First-principles data

Q: What does ωB97M-V//ωB97X-D3(BJ) give for the gas-phase dissociation TiH(NHMe)3 → Ti(NHMe)3 + H (remark: not checked against measurements)?
A: The bond dissociation energy D_0 is 2.67 eV.